Computed values

Formula; Theory; rms vibrational amplitude of Ca in the a direction at 298 K [Å]; rms vibrational amplitude of Ca in the b direction at 298 K [Å]; r.m.s. amplitude of thermal vibration of Ca along the c-axis at T = 298 K [Å]; rms vibrational amplitude of Mn in the a direction at 298 K [Å]; rms vibrational amplitude of Mn in the b direction at 298 K [Å]; r.m.s. amplitude of thermal vibration of Mn along the c-axis at T = 298 K [Å]
clinopyroxene CaGe2MnO6; r²SCAN+U; 0.097; 0.085; 0.086; 0.081; 0.082; 0.078